[MACE-MPA-0 (machine-learned potential)] tetragonal Mn4UP2 in P42/mnm: volume = 12.8 Å³ per atom
[r2SCAN+D3(BJ)] Ni10As2TeSe3 in Amm2: volume = 14.7 Å³ per atom
[PBEsol] InGaSeS in Ima2: volume = 23.4 Å³ per atom
[PBEsol] cubic Ta4SiSe8 in F-43m: volume = 21.0 Å³ per atom